Simulation summary

H loss from SiH₃Cl* to give SiH₂Cl* and H* on the Si-terminated (101̄2) facet of NbSi₂ already carrying 9.1 Cl adatoms per nm², periodic surface cell of 1.53 square nanometres by harmonic transition-state theory on r2SCAN+rVV10//rev-vdW-DF2 (remark: the same calculation in rev-vdW-DF2 missed its lab check on clean surfaces' barriers; the surface itself rearranges; the layer rearranges into a lower form than its reference; an adsorbed state may be short-lived; the layer has a lower arrangement that the search missed; counts from the reactant's rearranged layer; the top may be too high, as its layer is in a higher form than the reactant's; the search may have missed a lower arrangement of the layer; may include a further rebuilding of the surface; the barrier may be far too high, as the top wasn't joined to the reactant; no saddle, as the path falls straight to the products) => log10 of the forward rate constant in s⁻¹ (200 °C) 5.7, log10 of the forward rate constant in s⁻¹ (300 °C) 6.4, log10 of the forward rate constant in s⁻¹ (400 °C) 6.9
conversion of adsorbed Mo(acac)3 into adsorbed Mo(acac)2 plus adsorbed acac on Mo(110) covered beforehand with 3.4 C₂H₅ per nm², 1.75 nm² cell, acac: acetylacetonate by harmonic transition-state theory on optB88-vdW//rev-vdW-DF2 (remark: the same calculation in rev-vdW-DF2 missed its lab check on clean surfaces' barriers; may be too fast, as any rise to the separated fragments isn't counted) => log10 of the forward rate constant in s⁻¹ (200 °C) 12.7, log10 of the forward rate constant in s⁻¹ (300 °C) 13.1, log10 of the forward rate constant in s⁻¹ (400 °C) 13.1, log10 of the reaction probability per collision from the gas (300 °C, if the layer doesn't block it) 0.0
the reaction H2* → 2 H* on Ir(111) precovered with 7.8 CO per nm², 1.03 nm² cell by harmonic transition-state theory on optB88-vdW//rev-vdW-DF2 (remark: the same calculation in rev-vdW-DF2 missed its lab check on clean surfaces' barriers; DFT didn't follow the whole path) => log10 of the forward rate constant in s⁻¹ (200 °C) 8.9, log10 of the forward rate constant in s⁻¹ (300 °C) 9.3, log10 of the forward rate constant in s⁻¹ (400 °C) 9.5, log10 of the backward rate constant in s⁻¹ (300 °C, per site at unit coverages) 7.1, log10 of the reaction probability per collision from the gas (300 °C, if the layer doesn't block it) -2.5
surface reaction NH₃_ads → NH₂_ads + H_ads on Ru(0001) with 5.9 × 10¹⁴ cm⁻² of preadsorbed C₂H₅, periodic surface cell of 1.02 square nanometres by harmonic transition-state theory on optB88-vdW//rev-vdW-DF2 (remark: the same calculation in rev-vdW-DF2 missed its lab check on clean surfaces' barriers) => log10 of the forward rate constant in s⁻¹ (200 °C) 3.1, log10 of the forward rate constant in s⁻¹ (300 °C) 4.9, log10 of the forward rate constant in s⁻¹ (400 °C) 6.2, log10 of the backward rate constant in s⁻¹ (300 °C, per site at unit coverages) 2.7, log10 of the reaction probability per collision from the gas (300 °C, if the layer doesn't block it) -7.9
the reaction AlH(CH3)Cl* → AlHCl* + CH3* on Al/Cu-terminated θ-CuAl2(101) by harmonic transition-state theory on r2SCAN+rVV10//rev-vdW-DF2 (remark: the same calculation in rev-vdW-DF2 missed its lab check on barriers) => log10 of the forward rate constant in s⁻¹ (200 °C) 8.8, log10 of the forward rate constant in s⁻¹ (300 °C) 9.4, log10 of the forward rate constant in s⁻¹ (400 °C) 9.9, log10 of the backward rate constant in s⁻¹ (300 °C, per site at unit coverages) 9.1, log10 of the reaction probability per collision from the gas (300 °C) 0.0
reaction Ni(iPr-amd)2* + H* → Ni(iPr-amd)* + HiPr-amd* on Al-terminated NiAl(100), HiPr-amd: N,N'-diisopropylacetamidine, iPr-amd: N,N'-diisopropylacetamidinate by harmonic transition-state theory on RPBE//rev-vdW-DF2 (remark: an adsorbed state has a lower form, perhaps behind a barrier; the path may rise further; a lower minimum lies just before the saddle; only an estimate, as no saddle converged) => log10 of the forward rate constant in s⁻¹ (200 °C, per site at unit coverages) -1.0, log10 of the forward rate constant in s⁻¹ (300 °C, per site at unit coverages) 1.0, log10 of the forward rate constant in s⁻¹ (400 °C, per site at unit coverages) 2.4
elementary step CH₂NH₂* → CH₂* + NH₂* on RuAl(110) with mixed Al/Ru termination by harmonic transition-state theory on optB88-vdW//rev-vdW-DF2 (remark: the same calculation in rev-vdW-DF2 missed its lab check on barriers; further bonds break past the saddle) => log10 of the forward rate constant in s⁻¹ (200 °C) 4.6, log10 of the forward rate constant in s⁻¹ (300 °C) 6.1, log10 of the forward rate constant in s⁻¹ (400 °C) 7.2, log10 of the backward rate constant in s⁻¹ (300 °C, per site at unit coverages) 3.0
reaction NH₃* → NH₂* + H* on Rh(211) precovered with 1.7 hfac per nm², 1.78 nm² cell, hfac: hexafluoroacetylacetonate by harmonic transition-state theory on RPBE//rev-vdW-DF2 (remark: the layer has a lower arrangement that the search missed; the search may have missed a lower arrangement of the layer) => log10 of the forward rate constant in s⁻¹ (200 °C) 1.5, log10 of the forward rate constant in s⁻¹ (300 °C) 3.5, log10 of the forward rate constant in s⁻¹ (400 °C) 4.9, log10 of the backward rate constant in s⁻¹ (300 °C, per site at unit coverages) 2.6
Hf(NH₂)Br₂* → Hf(NH₂)Br* + Br* on Hf/N-terminated HfN(100) by harmonic transition-state theory on RPBE//rev-vdW-DF2 => log10 of the forward rate constant in s⁻¹ (200 °C) 10.3, log10 of the forward rate constant in s⁻¹ (300 °C) 10.7, log10 of the forward rate constant in s⁻¹ (400 °C) 10.9, log10 of the backward rate constant in s⁻¹ (300 °C, per site at unit coverages) 8.3
elementary step SiH₃N(CH₃)₂* → SiH₂N(CH₃)₂* + H* on the Cp-precovered (4.0 per nm²) Si-terminated CoSi₂(111) surface, periodic surface cell of 1.49 square nanometres by harmonic transition-state theory on r2SCAN+rVV10//rev-vdW-DF2 (remark: the same calculation in rev-vdW-DF2 missed its lab check on clean surfaces' barriers; an adsorbed state may be short-lived; the layer has a lower arrangement that the search missed; the saddle has no imaginary mode on a rigid slab; the layer rearranges into a higher form than its reference, and a lower one may exist; may be too fast, as any rise to the separated fragments isn't counted) => log10 of the forward rate constant in s⁻¹ (200 °C) -0.6, log10 of the forward rate constant in s⁻¹ (300 °C) 1.3, log10 of the forward rate constant in s⁻¹ (400 °C) 2.7
CHNH* → HCN* + H* on D0₂₃-ZrAl₃(110), Al-terminated by harmonic transition-state theory on rev-vdW-DF2 (remark: this method missed its lab check on barriers) => log10 of the forward rate constant in s⁻¹ (200 °C) 2.2, log10 of the forward rate constant in s⁻¹ (300 °C) 4.2, log10 of the forward rate constant in s⁻¹ (400 °C) 5.6, log10 of the backward rate constant in s⁻¹ (300 °C, per site at unit coverages) 3.6
dissociation of adsorbed Al(CH₂CHCH₂)Cl into Al(CH₂CHCH₂)* and Cl* on Al-terminated Ni₂Al₃(101̄1) by harmonic transition-state theory on RPBE//rev-vdW-DF2 => log10 of the forward rate constant in s⁻¹ (200 °C) 10.4, log10 of the forward rate constant in s⁻¹ (300 °C) 10.8, log10 of the forward rate constant in s⁻¹ (400 °C) 11.0, log10 of the backward rate constant in s⁻¹ (300 °C, per site at unit coverages) 9.7